Task: estimate the B2GP-PLYP-D3(BJ)//ωB97X-D3(BJ) result for the gas-phase ion-pair formation e⁻ + AlF3(py) → AlF3⁻ + pyridine⁺ + e⁻ (py: pyridine) (remark: not checked against measurements).
Answer: thermodynamic energy threshold E_thr at 0 K 10.07 eV

Q: What does transition-state theory on r²SCAN+rVV10 give for the reaction O-H* + MoCl5 → O-MoCl4* + HCl at a full inhibitor layer of acetic acid (bound by AcOH + OH* → C2H3O2* + H2O; 5.4 per nm²) on amorphous Al₂O₃ with 7.2 OH/nm² (1.11 nm² slab cell, gas phase at 10 Pa) (remark: not checked against measurements; a higher saddle may lie on the way; a surface atom is drawn up, over an unknown barrier; an unconfirmed saddle; one patch of a glass that a learned potential made; other bonds change too; the reference layer relaxed to a lower form; the slab has a lower form; with estimated vibrations)?
A: The Arrhenius activation energy of the reaction from the adsorbed state at 400 °C is 2.91 eV, the log10 of the pre-exponential factor for the reaction from the adsorbed state in s⁻¹ at 400 °C is 13.2, the base-10 logarithm of the unimolecular rate constant from the adsorbed state in s⁻¹ at 400 °C is -8.6 and the base-10 logarithm of the reactive sticking coefficient, 400 °C is -19.1.

Task: estimate the transition-state theory on rev-vdW-DF2//r²SCAN+rVV10 result for the reaction NH3(g) → NH2* + H* (dissociative adsorption) at neighbouring atoms of two dimers in one row (bare Si and bare Si) on clean Si(001)-(2×1) (in-plane supercell area 2.36 nm²) (remark: r2SCAN+rVV10 missed its lab check on barriers; the path was followed in a higher electronic state).
Answer: log10 of the rate constant in s⁻¹ from the adsorbed state at 1000 °C 9.3

Task: estimate the RPBE on rescaled r²SCAN geometries result for a free-standing 0.48 nm diameter [100] nanowire of RhAl (Pm-3m) (4 atoms per repeat, as Al2Rh2) (remark: this method missed its lab check on elements' work functions).
Answer: work function 3.91 eV